{"compound": "monoclinic CdLi₄N₂", "space_group": "C2/m", "system": "+1.2% isotropic strain within the (0001) plane", "method": "PBE0-1/3", "computed VBM–CBM gap [eV]": 2.78}
{"compound": "PdAg", "space_group": "P21/m", "system": "on the lattice of AuAg", "method": "HISS", "computed VBM–CBM gap [eV]": 0.00}